According to r2SCAN, beryllium interstitial migration in cubic BN (path: the lowest for long-range travel, charge +2) (remark: not checked against measurements) has a minimum eigenvalue of ΔP_ij = P_ij(saddle) − ⟨P_ij(ground state)⟩, averaged over orientations, P being the elastic dipole tensor (positive for expansion) of -4.6 eV, an intermediate principal component of the activation elastic dipole, saddle point minus orientation-averaged ground state (positive if it expands the crystal) of 5.6 eV and a maximum eigenvalue of the elastic dipole difference P_saddle − ⟨P_gs⟩, with ⟨ ⟩ the average over orientations (positive = expansive) of 5.6 eV.

At the HSE06 level, beryllium interstitial migration in cubic CaF2 (path: the lowest for long-range travel, charge +2) (remark: a rival form or path lies close; not checked against measurements) shows a minimum eigenvalue of ΔP_ij = P_ij(saddle) − ⟨P_ij(ground state)⟩, averaged over orientations, P being the elastic dipole tensor (positive for expansion) of -3.7 eV, an intermediate principal component of the activation elastic dipole, saddle point minus orientation-averaged ground state (positive if it expands the crystal) of 0.7 eV and a maximum eigenvalue of the elastic dipole difference P_saddle − ⟨P_gs⟩, with ⟨ ⟩ the average over orientations (positive = expansive) of 3.5 eV.

At the HSE06 level, silver interstitial migration in wurtzite BeO (P63mc, no. 186) (path: the lowest for long-range travel within one plane, charge 0) (remark: a rival form or path lies close; the supercell may bias an open shell's anisotropy; not checked against measurements) shows a minimum eigenvalue of ΔP_ij = P_ij(saddle) − ⟨P_ij(ground state)⟩, averaged over orientations, P being the elastic dipole tensor (positive for expansion) of -0.1 eV, an intermediate principal component of the activation elastic dipole, saddle point minus orientation-averaged ground state (positive if it expands the crystal) of 1.9 eV and a maximum eigenvalue of the elastic dipole difference P_saddle − ⟨P_gs⟩, with ⟨ ⟩ the average over orientations (positive = expansive) of 12.7 eV.

At the r2SCAN level, carbon interstitial migration in zinc-blende InP (path: the lowest for long-range travel, charge +2) (remark: a rival form or path lies close; this method missed its lab check) shows a minimum eigenvalue of ΔP_ij = P_ij(saddle) − ⟨P_ij(ground state)⟩, averaged over orientations, P being the elastic dipole tensor (positive for expansion) of -8.0 eV, an intermediate principal component of the activation elastic dipole, saddle point minus orientation-averaged ground state (positive if it expands the crystal) of -0.3 eV and a maximum eigenvalue of the elastic dipole difference P_saddle − ⟨P_gs⟩, with ⟨ ⟩ the average over orientations (positive = expansive) of 4.3 eV.

At the PBEsol level, La migration by the interstitial mechanism in θ-Al2O3 (C2/m) (path: the lowest for long-range travel along one line, charge +3) (remark: a rival form or path lies close; not checked against measurements) shows a minimum eigenvalue of ΔP_ij = P_ij(saddle) − ⟨P_ij(ground state)⟩, averaged over orientations, P being the elastic dipole tensor (positive for expansion) of -4.1 eV, an intermediate principal component of the activation elastic dipole, saddle point minus orientation-averaged ground state (positive if it expands the crystal) of 5.7 eV and a maximum eigenvalue of the elastic dipole difference P_saddle − ⟨P_gs⟩, with ⟨ ⟩ the average over orientations (positive = expansive) of 19.2 eV.

At the RPBE level, migration of the Ni_{Ta}–Vac_{Ta} pair in rock-salt TaC (Fm-3m, no. 225) (path: the lowest for long-range travel) (remark: a rival form or path lies close; not checked against measurements) shows a minimum eigenvalue of ΔP_ij = P_ij(saddle) − ⟨P_ij(ground state)⟩, averaged over orientations, P being the elastic dipole tensor (positive for expansion) of 2.6 eV, an intermediate principal component of the activation elastic dipole, saddle point minus orientation-averaged ground state (positive if it expands the crystal) of 11.6 eV and a maximum eigenvalue of the elastic dipole difference P_saddle − ⟨P_gs⟩, with ⟨ ⟩ the average over orientations (positive = expansive) of 25.3 eV.

According to r2SCAN, migration of the Se_{P}–Vac_{P} pair in cubic GaP (path: the lowest for long-range travel, charge -2) (remark: a rival form or path lies close; not checked against measurements) has a minimum eigenvalue of ΔP_ij = P_ij(saddle) − ⟨P_ij(ground state)⟩, averaged over orientations, P being the elastic dipole tensor (positive for expansion) of -21.7 eV, an intermediate principal component of the activation elastic dipole, saddle point minus orientation-averaged ground state (positive if it expands the crystal) of 8.3 eV and a maximum eigenvalue of the elastic dipole difference P_saddle − ⟨P_gs⟩, with ⟨ ⟩ the average over orientations (positive = expansive) of 9.1 eV.

At the HSE06 level, argon interstitial migration in sinoite (Si2N2O) (path: the lowest for long-range travel along one line, charge 0) (remark: not checked against measurements) shows a minimum eigenvalue of ΔP_ij = P_ij(saddle) − ⟨P_ij(ground state)⟩, averaged over orientations, P being the elastic dipole tensor (positive for expansion) of -4.4 eV, an intermediate principal component of the activation elastic dipole, saddle point minus orientation-averaged ground state (positive if it expands the crystal) of 0.7 eV and a maximum eigenvalue of the elastic dipole difference P_saddle − ⟨P_gs⟩, with ⟨ ⟩ the average over orientations (positive = expansive) of 6.3 eV.